{"compound": "enargite-type copper thiophosphate", "method": "HSE", "calculated VBM–CBM gap [eV]": 2.48}
{"compound": "titanium dioxide(B)", "lab value": "band gap 3.0 eV (TiO2 (B), n-type)", "method": "HSE", "calculated VBM–CBM gap [eV]": 4.38}
{"compound": "TlSbO2", "space_group": "C2/c", "method": "r²SCAN+rVV10", "calculated VBM–CBM gap [eV]": 1.34}
{"compound": "LaO(IO3)", "space_group": "Pca21", "method": "HSE", "calculated VBM–CBM gap [eV]": 4.11}
{"compound": "LaCBr", "space_group": "C2/m", "lab value": "band gap 0 eV (Gd2C2I2 type, a metal, no gap)", "method": "GGA-PBEsol", "calculated VBM–CBM gap [eV]": 0.00}